SiO<sub>2</sub> (amorphous, F coverage 4.1 nm⁻²), etch step (*O)SiF3 + CF2(g) → SiF3-CF2-*O (CF2 inserting into the Si-O back bond; once the site has reacted with 2 HF), Si site with starting neighbours F 1.56 Å, F 1.57 Å, F 1.57 Å, O 1.60 Å, the 1.60 Å bond being cleaved, cell area 1.45 nm² by HSE06-D3(BJ)//r2SCAN+rVV10 with a CCSD(T) cluster correction (remark: not checked against measurements; one patch of a glass that a learned potential made; one site of one small amorphous model; the surface is metastable, as it has a lower form) => E<sub>ads</sub> of the reactant (negative if bound) -0.23 eV, reaction energy from separated reactants to product -0.05 eV
monoclinic hafnium oxide, arsenic-on-hafnium substitution, charge state +1, free-carrier scattering neglected, defect concentration 1 × 10²⁰ cm⁻³ by PBEsol (partly with r2SCAN force constants) + T-matrix and Boltzmann transport (remark: the same calculation in r2SCAN missed its lab check on dopants that give free carriers; the defect's scattering is probably a little low; the host's anharmonic force constants fit less well than usual) => mean phonon-defect scattering rate at 1.5 THz (force-constant perturbation only) 1.9 ns⁻¹, mean phonon-defect scattering rate at 2 THz (force-constant perturbation only) 9.1 ns⁻¹, mean phonon-defect scattering rate at 3 THz (force-constant perturbation only) 55 ns⁻¹, mean phonon-defect scattering rate at 4 THz (force-constant perturbation only) 59 ns⁻¹, mean phonon-defect scattering rate at 6 THz (force-constant perturbation only) 75 ns⁻¹, mean phonon-defect scattering rate at 8 THz (force-constant perturbation only) 110 ns⁻¹